Simulation summary

- Cd2Cl8NaSc [P2/m]: r2SCAN+rVV10 E_form -1.88 eV per atom
- Ba2O6PbYb [P-1]: r2SCAN mean atomic volume 15.6 Å³ per atom
- AuF6Zn [P2_1/c]: r2SCAN Zn 3d electron count per atom (filled states) 9.9, Zn 3d-band center vs. VBM (occupied states) -4.16 eV, Au 5d electron count per atom (filled states) 8.3, Au 5d-band center vs. VBM (occupied states) -4.73 eV, F 2p electron count per atom (filled states) 5.6, F 2p-band center vs. VBM (occupied states) -3.53 eV
- Ca2Pd2Pt [Immm]: r2SCAN imaginary part of the interband dielectric function at 3 eV 11, imaginary part of the interband dielectric function at 5 eV 5.5
- FeTa2W [Fm-3m]: r2SCAN tantalum 5d density of states at the Fermi energy per eV per tantalum atom 0.32, tungsten 5d density of states at the Fermi energy per eV per tungsten atom 0.49, iron 3d density of states at the Fermi energy per eV per iron atom 0.81
- OScZnZr2 [P4/mmm]: r2SCAN scandium 3d density of states at the Fermi energy per eV per scandium atom 0.57, zirconium 4d density of states at the Fermi energy per eV per zirconium atom 1.00, zinc 3d density of states at the Fermi energy per eV per zinc atom 0.022, oxygen 2p density of states at the Fermi energy per eV per oxygen atom 0.079
- (NH4)2Fe(SO4)2·6H2O [P2_1/c]: r2SCAN+U+rVV10 shifted to the HSE06 gap static index of refraction (electronic only) 1.53, electronic dielectric constant 2.34, real part of the complex refractive index at 589 nm 1.54, birefringence in the long-wavelength limit 0.016, Δn at 589 nm 0.016, reciprocal dispersive power 75; vs experiment: refractive index 1.4915 (monoclinic), size of the birefringence 0.0119 (monoclinic Tutton's salt, single crystal, at 589 nm)
- CoPSe [Pbca]: r2SCAN average Bader volume of Co 10.3 Å³, average Bader volume of P 15.1 Å³, average Bader volume of Se 18.7 Å³